| Compound | Symmetry | System | Theory | Remark | Result |
|---|---|---|---|---|---|
| Ru–Sb pair (neutral atoms, isolated) | - | lowest electronic state found | scalar-relativistic r2SCAN | - | energy difference ΔE between the second-lowest and lowest electronic configurations found at a separation of 0.35 Å 0.68 eV; energy difference ΔE between the second-lowest and lowest electronic configurations found at a separation of 0.4 Å 0.25 eV; energy difference ΔE between the second-lowest and lowest electronic configurations found at a separation of 0.45 Å 0.56 eV; energy difference ΔE between the second-lowest and lowest electronic configurations found at a separation of 0.5 Å 0.35 eV; energy difference ΔE between the second-lowest and lowest electronic configurations found at a separation of 0.6 Å 0.41 eV; energy difference ΔE between the second-lowest and lowest electronic configurations found at a separation of 0.7 Å 0.26 eV |
| a-In–Ga–Zn–O with cation ratio In:Ga:Zn = 2:1:1 | - | O atom (bonded to 3 In; 3.65 Å from the defect) at interstitial H (charge -1; as a hydroxyl; nearest metals Ga at 2.4 Å, Zn at 2.6 Å, Ga at 2.6 Å, Ga at 2.6 Å and In at 2.9 Å) | HSE06 on r2SCAN geometries | such values missed their lab check; a learned potential made the glass; the structure isn't a minimum in HSE06; metals trap two of the electrons, and in HSE06 such forms are almost never as stable as charge +1; includes a lasting rearrangement of the glass | C_Q (e²qQ/h) of ¹⁷O 5.14 MHz |
| Y-doped wurtzite GaN with Y on 25% of cation sites | - | stress-free, one quasi-random Ga36Y12N48 cell, single domain | PBEsol | not checked against measurements | e33 1.68 C m⁻²; e31 -0.64 C m⁻²; e15 -0.34 C m⁻²; e31,f -1.44 C m⁻² |
| SiF3* dissociation to SiF2* + F* at the (111) surface of molybdenum | - | - | harmonic transition-state theory on optB88-vdW//rev-vdW-DF2 | the same calculation in rev-vdW-DF2 missed its lab check on barriers | log10 of the rate constant of the forward reaction in s⁻¹ at 200 °C 8.0; log10 of the rate constant of the forward reaction in s⁻¹ at 300 °C 9.0; log10 of the rate constant of the forward reaction in s⁻¹ at 400 °C 9.6; log10 of the site-normalized backward rate constant in s⁻¹ at unit coverages, 300 °C 8.0 |
| a-In–Ga–Zn–O with cation ratio In:Ga:Zn = 3:1:2 | - | O atom (neighbours Zn at 2.00 Å (which has 4 O), Zn at 2.05 Å (4 O), In at 2.14 Å (5 O), In at 2.29 Å (4 O); 2.5 Å from the defect) at an O vacancy (charge +1; the missing O was bonded to 3 In and 1 Ga; nearest metals In at 2.0 Å, In at 2.2 Å, In at 2.3 Å, Ga at 2.9 Å and Zn at 3.2 Å) | r2SCAN | a learned potential made the glass; this form is never the stable one in HSE06 | s-projected atomic spin population (PAW sphere) 0.009 electrons; p-orbital spin population in the atom's PAW sphere 0.089 electrons |
| surface reaction CH2C(O)CHC(CH2)O_ads → CH2C(CH)O_ads + CH2CO_ads over Ru(10-15) | - | - | r2SCAN+rVV10//rev-vdW-DF2 | the same calculation in rev-vdW-DF2 missed its lab check | reaction barrier measured from the adsorbed reactant 1.10 eV |
| wet-etch step in which HF in water breaks the Ga-N bond of the GaN cluster model Ga(OH)2(H2O)-NHGa(OH)2(H2O) | - | 3 further explicit waters, etchant at 1 mol/L, a path on which the metal first binds the new group | PBE0-D3(BJ)/SMD//B3LYP-D4 | this method missed its lab check; the change with temperature is unreliable; the metal has fewer neighbors than in many solids, so may react far more easily than its film; the metal may hold too few waters; ωB97M-V's barriers on metals are below measured ones; forms with a further bridge, which can be much lower, were left out | log10 of the Eyring rate constant per bond (s⁻¹) at 80 °C and 1 M etchant 6.1 |
| CH2CH adsorbed on the Si-terminated NbSi2(10-12) surface | - | - | optB88-vdW//rev-vdW-DF2 | the same calculation in rev-vdW-DF2 missed its lab check | formation energy (reference species: CH4(g), H2(g)) 1.52 eV |
| gas-phase dissociative ionization e⁻ + (SiMeCl2)2 → CH3SiCl2SiCl2CH2 + H⁺ + 2 e⁻ | - | parent molecule: 1,1,2,2-tetrachloro-1,2-dimethyldisilane | PBE0-D3(BJ)//ωB97X-D3(BJ) | not checked against measurements | thermochemical onset at 0 K 17.85 eV |
| 2-atom Sn cluster on the bare, p(2×2)-reconstructed Si(100) surface with buckled dimers | - | lowest form found, unreacted with the surface | PBEsol | the same calculation in r2SCAN+rVV10 missed its lab check; the program warned about an electronic state | per-atom atomization energy of the supported cluster, to free atoms and the bare surface 3.77 eV |
| (Y,Ga):Hf0.5Zr0.5O2, tetragonal P42/nmc, 3.12% Y plus 3.12% Ga cation-site substitution with compensating vacancies on 1.56% of O sites | - | stress-free, one quasi-random Hf15Zr15YGaO63 cell | r2SCAN+rVV10 | the tetragonal cell is distorted, and is tetragonal only on average | effective coordination of Y atoms 7.6; mean Y bond length 2.318 angstrom; effective coordination of Hf atoms 6.5; mean Hf bond length 2.127 angstrom; effective coordination of Zr atoms 6.6; mean Zr bond length 2.146 angstrom |
| C (carbon) | Fd-3m, no. 227 | in compression along [100], other stresses relaxed | RPBE | - | true compressive stress at 0.8% compression 8.08 GPa; true compressive stress at 2% compression 20.4 GPa; true compressive stress at 4% compression 41.2 GPa; true compressive stress at 6% compression 62.3 GPa; true compressive stress at 8% compression 83.5 GPa; true compressive stress at 10% compression 104.5 GPa |